| Compound | Space group | Case | Functional | Remark | Result |
|---|---|---|---|---|---|
| ZnTe | F-43m | (110) cleavage, both surfaces Zn–Te terminated, initial interplanar distance 2.16 Å at the cleavage plane | r²SCAN | on a k-mesh that may miss the band edges | calculated bandgap at a rigid opening displacement of 1.4 Å 1.42 eV; calculated bandgap at a rigid opening displacement of 1.9 Å 1.37 eV; calculated bandgap at a rigid opening displacement of 2.6 Å 1.35 eV; calculated bandgap at a rigid opening displacement of 3.6 Å 1.37 eV |
| TiSi2 | Fddd | free-standing 0.62 nm thick (010) film, with a the shortest axis and c the longest, 9 atomic layers, both faces Si-terminated and cut 0.72 Å above the next Ti layer, with 4.9 O atoms/nm² adsorbed in an ordered layer on the top face, 300 K, current along [100] | r²SCAN | not checked against measurements; very sensitive to the Fermi level | ballistic conductance per width G/W at -0.2 eV relative to the Fermi level 2.31 G₀/nm; ballistic conductance per width G/W at -0.1 eV relative to the Fermi level 1.50 G₀/nm; ballistic conductance per width G/W at +0.1 eV relative to the Fermi level 2.74 G₀/nm; ballistic conductance per width G/W at +0.2 eV relative to the Fermi level 3.10 G₀/nm |
| InGaZnO4 quenched into the amorphous state at 3 K ps⁻¹ | - | Ga atom (neighbours O at 1.85, 1.88 and 1.92 Å; H at 1.93 Å; nearest metal Ga at 2.59 Å; 1.86 Å from the defect) with the most spin in its sphere at an O vacancy holding one H (charge 0; as H on metal; the missing O was bonded to 3 Ga; nearest metals Ga at 1.7 Å, Ga at 1.9 Å, Ga at 2.2 Å, Ga at 3.0 Å and Zn at 3.4 Å) | r²SCAN | not checked against measurements; a learned potential made the glass; this method's Ga and In couplings were 30 to 70% too small in two measured radicals; the isotropic part lacks core polarization; this form is never the stable one in HSE06 | Fermi contact term of the ⁶⁹Ga nucleus 1384 MHz; ⁶⁹Ga principal HFCC (smallest in magnitude) 1332 MHz; ⁶⁹Ga hyperfine principal value (intermediate in magnitude) 1334 MHz; principal ⁶⁹Ga hyperfine coupling constant of largest magnitude 1487 MHz |
| In2O3 with an amorphous structure | - | O atom (bonded to 3 In; 3.74 Å from the defect) at interstitial H (charge +1; as a hydroxyl; nearest metals In at 2.4 Å, In at 2.6 Å, In at 2.7 Å, In at 2.9 Å and In at 3.0 Å) | LAK on r2SCAN geometries | such values missed their lab check; a learned potential made the glass | ¹⁷O quadrupolar coupling constant C_Q 4.43 MHz |
| 4H-SiC | - | complex formed by interstitial C and a Sc atom occupying a Si lattice site (C_i–Sc_Si), most favourable atomic arrangement for each defect charge | HSE | not checked against measurements | lowest principal value of the elastic dipole tensor for q = -1, E_F = E_VBM (positive = expansive) 16.8 eV; intermediate principal component of the defect elastic dipole in charge state -1, Fermi energy at the valence-band maximum, positive for a defect that expands the host 25.6 eV; highest elastic dipole principal value for the defect with charge -1, Fermi level at the top of the valence band (expansion positive) 42.6 eV |
| amorphous HfOF2 | - | reaction Hf* + F* + Sn(acac)2(g) → Hf(acac)* + SnF(acac)(g) at a top Hf atom (originally bonded to 6 F), 1.39 nm² cell | ωB97M-V//r2SCAN+rVV10 | not checked against measurements; one site of one small amorphous model | reaction energy of ligand uptake -0.89 eV |
| β-Si3N4(0001) covered with NH2 (6.0 nm⁻²) and NH (6.0 nm⁻²) | - | band of the rock of NH2 bonded to Si (mixed with the Si-N stretch of NH2 bonded to Si; motion of the slab's own bonds; the higher in wavenumber of 2 such; 5 modes per cell) at the reacting site before the step N-MoF5* + NH3 → N-MoF4(NH2)* + HF (earlier: MoF6 binds at N-H and loses F as HF; one surface proton had also moved), lateral cell size 1.5 nm² | GGA-PBEsol | such values missed their lab check in r2SCAN+rVV10 | harmonic freq. (intensity-weighted avg.) 857 1/cm |
| Al | Fm-3m | substitutional Co (Co_Al) | r²SCAN | not checked against measurements | dissolution energy of Co, referenced to bulk Co -0.46 eV |